Simulation summary

formula & functional & remark & result \\
\hline
gas-phase reaction YCl3(PMe3) → YCl3 + PMe3 & a collision-limit estimate on PBE0-D3(BJ) & not checked against measurements & log10 of an upper bound on the high-pressure rate constant in s⁻¹ (200 °C) 1.7; log10 of an upper bound on the high-pressure rate constant in s⁻¹ (300 °C) 4.6; log10 of an upper bound on the high-pressure rate constant in s⁻¹ (400 °C) 6.6 \\
the gas-phase reaction Ga(NH2)2(NMe2) → Ga(NH2)(NMe2) + NH2 & a collision-limit estimate on r²SCAN-D4//PBE0-D3(BJ) & not checked against measurements & log10 of an upper bound on the high-pressure rate constant in s⁻¹ (200 °C) -19.8; log10 of an upper bound on the high-pressure rate constant in s⁻¹ (300 °C) -13.1; log10 of an upper bound on the high-pressure rate constant in s⁻¹ (400 °C) -8.5 \\
gas-phase reaction RuCl3 → RuCl2 + Cl & a collision-limit estimate on ωB97M(2)//PBE0-D3(BJ) & not checked against measurements; spin-orbit coupling is treated only roughly & log10 of an upper bound on the high-pressure rate constant in s⁻¹ (200 °C) -11.2; log10 of an upper bound on the high-pressure rate constant in s⁻¹ (300 °C) -6.6; log10 of an upper bound on the high-pressure rate constant in s⁻¹ (400 °C) -3.3 \\
gas-phase reaction SnCl4(SMe2) → SnCl4 + Me2S & a collision-limit estimate on PBE0-D3(BJ) & not checked against measurements & log10 of an upper bound on the high-pressure rate constant in s⁻¹ (200 °C) 12.0; log10 of an upper bound on the high-pressure rate constant in s⁻¹ (300 °C) 13.0 \\
gas-phase reaction InMe2(iPr) → InMe2 + iPr & a collision-limit estimate on ωB97M(2)//PBE0-D3(BJ) & not checked against measurements & log10 of an upper bound on the high-pressure rate constant in s⁻¹ (200 °C) -6.5; log10 of an upper bound on the high-pressure rate constant in s⁻¹ (300 °C) -2.0; log10 of an upper bound on the high-pressure rate constant in s⁻¹ (400 °C) 1.1 \\
gas-phase reaction BBr3(NH3) → BBr3 + NH3 & a collision-limit estimate on ωB97M-V//PBE0-D3(BJ) & not checked against measurements & log10 of an upper bound on the high-pressure rate constant in s⁻¹ (200 °C) 5.5; log10 of an upper bound on the high-pressure rate constant in s⁻¹ (300 °C) 7.7; log10 of an upper bound on the high-pressure rate constant in s⁻¹ (400 °C) 9.1 \\
the gas-phase reaction MgCl(OEt) → MgCl + OEt & a collision-limit estimate on ωB97M-V//PBE0-D3(BJ) & not checked against measurements & log10 of an upper bound on the high-pressure rate constant in s⁻¹ (200 °C) -24.8; log10 of an upper bound on the high-pressure rate constant in s⁻¹ (300 °C) -17.2; log10 of an upper bound on the high-pressure rate constant in s⁻¹ (400 °C) -11.9 \\
the gas-phase reaction SnCpMe3 → SnCpMe2 + Me & a collision-limit estimate on CCSD(T)//PBE0-D3(BJ) & not checked against measurements & log10 of an upper bound on the high-pressure rate constant in s⁻¹ (200 °C) -13.4; log10 of an upper bound on the high-pressure rate constant in s⁻¹ (300 °C) -7.8; log10 of an upper bound on the high-pressure rate constant in s⁻¹ (400 °C) -3.9 \\
gas-phase reaction AuMe(C2H4) → AuMe + C2H4 & a collision-limit estimate on CCSD(T)//PBE0-D3(BJ) & not checked against measurements & log10 of an upper bound on the high-pressure rate constant in s⁻¹ (200 °C) 5.1; log10 of an upper bound on the high-pressure rate constant in s⁻¹ (300 °C) 7.2; log10 of an upper bound on the high-pressure rate constant in s⁻¹ (400 °C) 8.6 \\
gas-phase reaction GaF3(PH3) → GaF3 + PH3 & a collision-limit estimate on r²SCAN-D4//PBE0-D3(BJ) & not checked against measurements & log10 of an upper bound on the high-pressure rate constant in s⁻¹ (200 °C) 6.9; log10 of an upper bound on the high-pressure rate constant in s⁻¹ (300 °C) 8.6; log10 of an upper bound on the high-pressure rate constant in s⁻¹ (400 °C) 9.9 \\
gas-phase reaction Nb(nPr)F4 → NbF4 + nPr & a collision-limit estimate on ωB97M(2)//PBE0-D3(BJ) & not checked against measurements & log10 of an upper bound on the high-pressure rate constant in s⁻¹ (200 °C) -4.9; log10 of an upper bound on the high-pressure rate constant in s⁻¹ (300 °C) -0.5; log10 of an upper bound on the high-pressure rate constant in s⁻¹ (400 °C) 2.5 \\
gas-phase reaction V(O)H3 → V(O)H2 + H & a collision-limit estimate on PBE0-D3(BJ) & not checked against measurements & log10 of an upper bound on the high-pressure rate constant in s⁻¹ (200 °C) -4.2; log10 of an upper bound on the high-pressure rate constant in s⁻¹ (300 °C) -0.4; log10 of an upper bound on the high-pressure rate constant in s⁻¹ (400 °C) 2.2 \\
gas-phase reaction MoO2Br2 → MoO2Br + Br & a collision-limit estimate on PBE0-D3(BJ) & not checked against measurements & log10 of an upper bound on the high-pressure rate constant in s⁻¹ (200 °C) -21.2; log10 of an upper bound on the high-pressure rate constant in s⁻¹ (300 °C) -14.5; log10 of an upper bound on the high-pressure rate constant in s⁻¹ (400 °C) -9.8 \\
gas-phase reaction AlH2(iBu) → AlH2 + iBu & a collision-limit estimate on CCSD(T)//PBE0-D3(BJ) & not checked against measurements & log10 of an upper bound on the high-pressure rate constant in s⁻¹ (200 °C) -16.8; log10 of an upper bound on the high-pressure rate constant in s⁻¹ (300 °C) -10.6; log10 of an upper bound on the high-pressure rate constant in s⁻¹ (400 °C) -6.2 \\
gas-phase reaction [Li(NEtMe)]2 → 2 Li(NEtMe) & a collision-limit estimate on ωB97M-V//PBE0-D3(BJ) & not checked against measurements & log10 of an upper bound on the high-pressure rate constant in s⁻¹ (200 °C) -5.3; log10 of an upper bound on the high-pressure rate constant in s⁻¹ (300 °C) -1.0; log10 of an upper bound on the high-pressure rate constant in s⁻¹ (400 °C) 2.0 \\
gas-phase reaction BiCl2(SMe) → BiCl2 + SMe & a collision-limit estimate on ωB97M-V//PBE0-D3(BJ) & not checked against measurements & log10 of an upper bound on the high-pressure rate constant in s⁻¹ (200 °C) -4.7; log10 of an upper bound on the high-pressure rate constant in s⁻¹ (300 °C) -0.6; log10 of an upper bound on the high-pressure rate constant in s⁻¹ (400 °C) 2.2 \\